formula, space group, case, theory, remark, formation energy [eV]
orthorhombic ordered Mg0.5Zn0.5O, C222, "neutral O vacancy defect (site 1 of 2), 24-atom cell, from the pure elements", r²SCAN, -, 5.17
orthorhombic ordered In0.4Ga0.6As0.2Sb0.8, Imm2, "neutral In-on-Sb antisite defect (site 3 of 4), 30-atom cell, from the pure elements", r²SCAN, -, 1.52
monoclinic NbW2S3Te3, Cm, "neutral W vacancy defect (10-fold site), 27-atom cell, from the pure elements", r²SCAN, doubtful: it includes the strain energy of another functional's geometry, 3.33
rhombohedral Ti2Hf2MoC5, R-3m, "neutral Hf vacancy defect, 40-atom cell, from the pure elements", PET-OMat-S (machine-learned potential), -, 6.92
cubic Ta15Ru, Pm-3m, "neutral Ta vacancy defect (site 1 of 4), 32-atom cell, Ru-rich", GGA-PBEsol, doubtful, 3.60
tetragonal Ti2WIn, P4/mmm, "neutral W-on-Ti antisite defect, 32-atom cell, from the pure elements", r2SCAN+SOC, -, 0.95
trigonal Y3AgIn5, P31m, "neutral In-on-Y antisite defect, 27-atom cell, from the pure elements", HSE, doubtful: it includes the strain energy of another functional's geometry, 2.14
ZrNi5Al4, P4/mmm, "neutral Ni vacancy (site 3 of 3), 40-atom cell, from the pure elements", r²SCAN, -, 1.31
Au3Ag2, I4/mmm, "neutral Ag interstitial, 25-atom cell, Ag-rich", rMS-RPBEl, doubtful: it includes the strain energy of another functional's geometry, 3.49
W3MoC4, P-6m2, "neutral C vacancy (next to 3 Mo and 3 W), 32-atom cell, from the pure elements", r²SCAN, -, 2.75
tetragonal Ti2NbSi2, P4/mbm, "neutral Si vacancy defect, 30-atom cell, from the pure elements", GGA-PBEsol, -, 3.69
rhombohedral VTiCN, R3m, "neutral N vacancy defect (next to 3 Ti and 3 V), 32-atom cell, from the pure elements", HSE, doubtful: it includes the strain energy of another functional's geometry, 1.14
triclinic TaMoS4, P1, "neutral Ta vacancy defect, 36-atom cell, from the pure elements", rVV10, -, 6.33
monoclinic ordered Ga0.6Al0.4P0.4As0.6, Cm, "neutral As vacancy defect (next to 3 Al and 1 Ga), 30-atom cell, from the pure elements", GGA-PBEsol, doubtful, 3.62
hexagonal Sc2PdGa3, P63/mmc, "neutral H at an interstitial site, 36-atom cell, from the pure elements", r²SCAN, -, 0.36
trigonal K3ZrNb2O9, P-3m1, "neutral K vacancy defect (site 1 of 2), 30-atom cell, from the pure elements", r²SCAN, -, 5.24
trigonal CaYPd8B2, P-31m, "neutral Pd vacancy defect (12-fold site), 36-atom cell, from the pure elements", GGA-PBEsol, -, 1.73
monoclinic Cu5AsSe6, C2/m, "neutral Se vacancy defect (site 1 of 2), 36-atom cell, from the pure elements", GGA-PBEsol, -, 0.98
tetragonal La2Cu3ZnAl4, P-4m2, "neutral Al vacancy defect (site 2 of 3), 30-atom cell, from the pure elements", r²SCAN, -, 2.30
monoclinic ordered Mg1.5Zn0.5SnO3, Pm, "neutral O vacancy defect (next to 4 Mg), 24-atom cell, from the pure elements", vdW-DF2, doubtful: it includes the strain energy of another functional's geometry, 6.21
trigonal CdZn2S2Te, P3m1, "neutral Zn-on-Cd antisite defect, 24-atom cell, from the pure elements", r²SCAN, -, -0.24
trigonal NaCrSe2, P-3m1, "neutral native Se interstitial, 36-atom cell, from the pure elements", r2SCAN+rVV10, -, 2.17
PbCdSeTe, R3m, "neutral Se-on-Pb antisite, 28-atom cell, from the pure elements", LDA, doubtful: it includes the strain energy of another functional's geometry, 1.80
tetragonal La2Pd3InSn4, P-4m2, "neutral In-on-Sn antisite defect (site 1 of 3), 30-atom cell, from the pure elements", WC, doubtful: it includes the strain energy of another functional's geometry, 0.15
In2Ga3P5, C2, "neutral P vacancy (site 2 of 3), 30-atom cell, from the pure elements", r2SCAN+rVV10, -, 3.53
rhombohedral Co3Al3Si, R-3m, "neutral Si-on-Co antisite defect, 28-atom cell, from the pure elements", r²SCAN, -, 2.43
Pb2HfRuO6, I4/m, "neutral Pb vacancy, 30-atom cell, from the pure elements", BEEF-vdW, doubtful: it includes the strain energy of another functional's geometry, 1.56
monoclinic InGaAl4As6, Cm, "neutral As vacancy defect (site 2 of 6), 36-atom cell, from the pure elements", SevenNet-l3i5 (machine-learned potential), -, 2.71
tetragonal YPt2Ge2, P4/nmm, "neutral Pt vacancy defect (4-fold site), 30-atom cell, from the pure elements", vdW-DF3-opt2, doubtful: it includes the strain energy of another functional's geometry, 0.92
Pt5Pd3, P4/mmm, "neutral Pd vacancy (site 2 of 2), 32-atom cell, Pt-rich", r2SCAN+SOC, doubtful: it includes the strain energy of another functional's geometry, 1.05
monoclinic Al2Si2O7, P21/c, "neutral Al vacancy defect, 44-atom cell, from the pure elements", SevenNet-l3i5 (machine-learned potential), -, 12.03
triclinic BaPt2InSn, P-1, "neutral C at an interstitial site, 30-atom cell, from the pure elements", r2SCAN+SOC, doubtful: it includes the strain energy of another functional's geometry, 2.07